We ran PBEsol on diffusion of the interstitial C along the coincidence interface of Si-terminated NiSi2(111) with Ta-terminated WC-type TaN(0001) (surface cell ratio 7:12, misorientation 10.9°, ε1 = -1% and ε2 = -1% in TaN) (remark: the same calculation in r2SCAN missed its lab check; an idealized interface) and found that its [-101] migration barrier is 1.21 eV, its [1-21] migration barrier is 1.21 eV, its excess migration barrier over bulk for the easiest direction is 0.71 eV and its migration barrier in the easiest direction minus the bulk's, plus the segregation energy is -1.92 eV.
We ran RPBE on rescaled r2SCAN geometries on a suspended (100)-oriented film, 0.69 nm in thickness, of NbAs (niobium arsenide) (I4$_{1}$md, No. 109) (4 layers of atoms, upper face decorated with ordered oxygen adatoms (2.4 nm⁻²), J ∥ [001], T = 300 K) (remark: not checked against measurements; a slightly lower magnetic state may exist) and found that its ballistic conductance per unit width is 1.34 G₀/nm, its G$_{ballistic}$/A is 0.149 ×10¹⁵ S/m², its ratio of ballistic conductance per cross-sectional area to that of the bulk is 6.72 and its conductivity ratio σ/σ$_{bulk}$ assuming equal, constant relaxation times is 4.77.
When an O atom (bonded to 2 In and 1 Ga; 2.98 Å from the defect) at an O vacancy holding two H (charge +2; as one H on metal and a hydroxyl; the missing O was bonded to 1 In, 1 Ga and 1 Zn; nearest metals Ga at 2.0 Å, In at 2.2 Å, Zn at 2.2 Å, Ga at 3.2 Å and Ga at 3.8 Å) in amorphous In-Ga-Zn oxide (In:Ga:Zn = 1:4:1) is calculated with HSE06 on r2SCAN geometries (remark: such values missed their lab check; a learned potential made the glass), the C_Q (e²qQ/h) of ¹⁷O is 6.83 MHz.
We ran RPBE on Mn substituting for Si at the coincidence interface of tetragonal WSi$_{2}$(110) with Ti-terminated TiN(111) (one solute per 0.71 nm² of interface, lattice-matched at 4:9 surface cells with a 0.2° twist, mismatch strain of 1.2% and 0.4% taken up by TiN) (remark: not checked against measurements; an idealized interface, with no sites tried inside the TiN) and found that its energy of the solute at its most stable segregation site minus that on a substitutional site in bulk WSi$_{2}$ is -0.44 eV.
We ran HSE06 on a nearest-neighbor Hf$_{\mathrm{Ga}}$–Be$_{\mathrm{Ga}}$ pair in monoclinic Ga$_{2}$O$_{3}$ (S = 1/2 center of charge +1 and roughly C1 symmetry, on one Ga site coordinated by 4 O at 1.84 Å on average and another by 6 O at 2.00 Å on average) and found that its sum of Be atomic spin populations is -0.01 electrons, its sum of Ga atomic spin populations is -0.01 electrons, its sum of Hf atomic spin populations is 0.00 electrons and its sum of O atomic spin populations is 1.02 electrons.
When Ge on La's site in hexagonal La2O3 (P-3m1) (net spin 0 μB at charge +1 and 1 μB at charge 0) is calculated with r2SCAN (remark: one charge is never the lowest (negative U)), the mass-weighted structural difference ΔQ = (Σ m$_{i}$ ΔR_i²)^½ between charge states +1 and 0 is 3.83 amu^½ Å and the max. atomic displacement, +1/0 is 0.24 angstrom.
When Zr (P6$_{3}$/mmc, No. 194) (fully relaxed (10-10)[-12-10] shear deformation) is calculated with r2SCAN, the strain perpendicular to the slip plane at a shear strain of 8.8% is 1.2 %, the strain perpendicular to the slip plane at a shear strain of 9.6% is 1.7 %, the strain perpendicular to the slip plane at a shear strain of 10.5% is 2.3 % and the strain perpendicular to the slip plane at a shear strain of 14% is 4.1 %.
We ran ωB97M-V//ωB97X-D3(BJ) on the gas-phase dissociative ionization e⁻ + YH(NMe2)2 → YH(NMe2)⁺ + NMe2 + 2 e⁻ (remark: not checked against measurements) and found that its reaction threshold energy from thermochemistry at 0 K is 9.24 eV.
We ran PBEsol ΔSCF on r2SCAN+rVV10 geometries on a C atom (in C6H14NSi; bonded to H, N and 2 C; one of 2 alike) of reacted SiH3(NiPr2) (split into C6H14NSi (on Pd) and 3 × H (on Pd)) on clean Pd(111) (adsorbed at a surface density of 0.95 × 10¹⁴ per cm²) (remark: not checked against measurements; other products may be lower; the hole is probably overscreened in this small cell; a charge-transfer final state, so the main line may lie higher) and found that its core-level C 1s binding-energy shift (relative to C bonded to H, N and 2 C in gaseous SiH3(NiPr2), after adding the adsorbate-free surface's work function) is -0.21 eV.
We ran optB86b-vdW on the HfSe$_{2}$(1L)/Al$_{2}$Se$_{3}$(1L) stack (polar Al$_{2}$Se$_{3}$, α-In$_{2}$Se$_{3}$ prototype) (1×1 polar layer strained to the 1×1 HfSe$_{2}$ lattice, with its polarization and tetrahedrally coordinated side toward the overlayer) (remark: not checked against measurements; rough, as the gap is nearly or fully closed) and found that its valence band offset (HfSe$_{2}$ VBM minus polar-layer VBM) is -0.485 eV, its valence band maximum of HfSe$_{2}$ relative to the vacuum level below the polar layer is -7.000 eV, its conduction band offset ΔE$_{c}$ (HfSe$_{2}$ minus polar layer) is -1.629 eV and its lowest conduction-band energy of HfSe$_{2}$ referred to the vacuum on the polar-layer side of the heterostructure is -6.512 eV.
When gaseous MnBr2 (name: manganese dibromide) is calculated with G0W0@ωB97X-D3(BJ)//ωB97X-D3(BJ) (remark: not checked against measurements), the electron binding energy of occupied level 7, numbered downward from the highest with degenerate levels taken together is 12.8 eV, the electron binding energy of occupied level 8, numbered downward from the highest with degenerate levels taken together is 14.4 eV, the electron binding energy of occupied level 9, numbered downward from the highest with degenerate levels taken together is 14.4 eV, the electron binding energy of occupied level 10, numbered downward from the highest with degenerate levels taken together is 14.6 eV and the electron binding energy of occupied level 11, numbered downward from the highest with degenerate levels taken together is 23.6 eV.
We ran optB88-vdW//rev-vdW-DF2 on the surface reaction SiCl$_{4}$* → SiCl$_{3}$* + Cl* over IrSi(011), Si-terminated, axes b < a < c, with a preadsorbed P density of 10.2 per nm² (in-plane cell area 1.57 nm²) (remark: the same calculation in rev-vdW-DF2 missed its lab check on clean surfaces' barriers; DFT didn't follow the whole path) and found that its transition-state energy relative to the adsorbed reactant is 0.68 eV and its saddle-point energy with respect to the gaseous reactant is 0.22 eV.